Within ωB97X-D3(BJ), gaseous Ru(CO)2(NH3) (name: amminedicarbonylruthenium) is found to have an energy of zero-point vibrations of 1.515 eV.